First-principles data

## O16PdSi7 (No. 1), dopants on mutually distant sites
LDA results
total magnetic moment per cell: 4 μB
largest on-site spin moment: 0.779 μB

## AuCrF6 (No. 148), point defect Ni_{Cr}, 1-in-4 replacement
PBEsol results
total magnetic moment per cell: 6.065 μB
largest on-site spin moment: 1.504 μB

## Al2Mg2S2Se3, point defect Al_{Mg}^{0} in a sheet, 36-site supercell
PBEsol results
remark: doubtful
total magnetic moment per cell: 0.109 μB
largest on-site spin moment: 0.010 μB

## rutile GeO2, point defect Au_{Ge}, 1-in-16 replacement
LAK results
total magnetic moment per cell: 1 μB
largest on-site spin moment: 0.469 μB

## In3Te8Y3Zr (No. 166), point defect Hf_{Y}, 1-in-6 replacement
LDA results
remark: doubtful
total magnetic moment per cell: 0.051 μB
largest on-site spin moment: 0.018 μB

## Ca3CoO6Sc (No. 167), point defect Sn_{Co}, 1-in-4 replacement
PBEsol results
total magnetic moment per cell: 1 μB
largest on-site spin moment: 0.435 μB

## F5LiTl4 (No. 87), point defect S_{F} (2-fold site), 1-in-15 replacement
r2SCAN results
total magnetic moment per cell: 1 μB
largest on-site spin moment: 0.307 μB

## Zn2AlNO2 (Cmc21), Pb substituting for Al, 1 in 6
LDA results
remark: doubtful
total magnetic moment per cell: 0.203 μB
largest on-site spin moment: 0.042 μB

## delafossite CuInO2 (R-3m), Ru substituting for Cu, 1 in 7
r2SCAN results
remark: doubtful: the run may have ended in a false, metastable or unconverged electronic or spin state
total magnetic moment per cell: 3.074 μB
largest on-site spin moment: 1.753 μB

## In3AlSe6 (Cm), P substituting for Se (site 2 of 6), 1 in 18
LDA results
total magnetic moment per cell: 1 μB
largest on-site spin moment: 0.715 μB

## O2SrZn (No. 33), point defect N_{O} (site 1 of 2), 1-in-16 replacement
GAM results
total magnetic moment per cell: 1 μB
largest on-site spin moment: 0.601 μB

## fergusonite NbO4Y, point defect C_{O} (4-fold site), 1-in-16 replacement
r2SCAN+rVV10 results
total magnetic moment per cell: 2 μB
largest on-site spin moment: 1.053 μB